First-principles data

| Formula | Space group | Functional | Result |
|---|---|---|---|
| Ba₂Ag₃In₆ | P6̄2m | r²SCAN | number of electrons in occupied 5p states per Ba atom 6.0; normalized first moment of the occupied Ba 5p projected density of states about E_F -13.87 eV; number of electrons in occupied 4d states per Ag atom 9.8; normalized first moment of the occupied Ag 4d projected density of states about E_F -5.04 eV; number of electrons in occupied 5s states per In atom 1.3; normalized first moment of the occupied In 5s projected density of states about E_F -5.22 eV |
| Cr₂CoC | Pnma | r²SCAN | number of electrons in occupied 3d states per Cr atom 5.0; normalized first moment of the occupied Cr 3d projected density of states about E_F -2.46 eV; number of electrons in occupied 3d states per Co atom 7.7; normalized first moment of the occupied Co 3d projected density of states about E_F -2.29 eV; number of electrons in occupied 2p states per C atom 3.5; normalized first moment of the occupied C 2p projected density of states about E_F -5.18 eV |
| YCoC2 | Amm2 | r²SCAN | number of electrons in occupied 4d states per Y atom 1.9; normalized first moment of the occupied Y 4d projected density of states about E_F -3.81 eV; number of electrons in occupied 3d states per Co atom 7.8; normalized first moment of the occupied Co 3d projected density of states about E_F -1.85 eV; number of electrons in occupied 2p states per C atom 3.3; normalized first moment of the occupied C 2p projected density of states about E_F -5.16 eV |
| Sr₂MnPt₃Ge₄ | P4̄m2 | r²SCAN | number of electrons in occupied 3d states per Mn atom 5.6; normalized first moment of the occupied Mn 3d projected density of states about E_F -3.13 eV; number of electrons in occupied 5d states per Pt atom 9.1; normalized first moment of the occupied Pt 5d projected density of states about E_F -3.74 eV; number of electrons in occupied 4s states per Ge atom 1.6; normalized first moment of the occupied Ge 4s projected density of states about E_F -8.86 eV |
| La2MgNi3Ga4 | P-4m2 | r²SCAN | number of electrons in occupied 5d states per La atom 2.2; normalized first moment of the occupied La 5d projected density of states about E_F -2.31 eV; number of electrons in occupied 4f states per La atom 0.2; normalized first moment of the occupied La 4f projected density of states about E_F -1.46 eV; number of electrons in occupied 3d states per Ni atom 8.9; normalized first moment of the occupied Ni 3d projected density of states about E_F -1.65 eV |
| CuAgSn₄ | C2/c | r²SCAN | number of electrons in occupied 3d states per Cu atom 9.7; normalized first moment of the occupied Cu 3d projected density of states about E_F -3.62 eV; number of electrons in occupied 4d states per Ag atom 9.8; normalized first moment of the occupied Ag 4d projected density of states about E_F -5.19 eV; number of electrons in occupied 5s states per Sn atom 1.7; normalized first moment of the occupied Sn 5s projected density of states about E_F -6.83 eV |
| CaScMg₆ | P4/mmm | r²SCAN | number of electrons in occupied 3d states per Sc atom 2.3; normalized first moment of the occupied Sc 3d projected density of states about E_F -0.88 eV |
| La₂Ge₂Te | R3̄m | r2SCAN+rVV10 | number of electrons in occupied 5s states per Te atom 1.6; normalized first moment of the occupied Te 5s projected density of states about E_F -11.87 eV; number of electrons in occupied 5p states per Te atom 4.4; normalized first moment of the occupied Te 5p projected density of states about E_F -3.57 eV |
| MoCoNi₃ | Cm | r²SCAN | number of electrons in occupied 4d states per Mo atom 5.4; normalized first moment of the occupied Mo 4d projected density of states about E_F -3.31 eV; number of electrons in occupied 3d states per Co atom 7.7; normalized first moment of the occupied Co 3d projected density of states about E_F -2.67 eV; number of electrons in occupied 3d states per Ni atom 8.8; normalized first moment of the occupied Ni 3d projected density of states about E_F -2.22 eV |
| RbBaAsI6 | P312 | r2SCAN+rVV10 | number of electrons in occupied 4p states per As atom 2.6; number of electrons in occupied 5p states per I atom 5.4; normalized first moment of the occupied I 5p projected density of states about the VBM -0.91 eV |
| Sr₂GaSn₃ | Cm | r²SCAN | number of electrons in occupied 4s states per Ga atom 1.2; normalized first moment of the occupied Ga 4s projected density of states about E_F -6.69 eV; number of electrons in occupied 4p states per Ga atom 2.3; normalized first moment of the occupied Ga 4p projected density of states about E_F -3.34 eV; number of electrons in occupied 5s states per Sn atom 1.5; normalized first moment of the occupied Sn 5s projected density of states about E_F -7.14 eV |
| LaScNiP₂ | P6₃mc | r²SCAN | number of electrons in occupied 5d states per La atom 2.1; number of electrons in occupied 4f states per La atom 0.2; normalized first moment of the occupied La 4f projected density of states about E_F -2.14 eV; number of electrons in occupied 3d states per Sc atom 1.8; normalized first moment of the occupied Sc 3d projected density of states about E_F -2.86 eV; number of electrons in occupied 3d states per Ni atom 8.9 |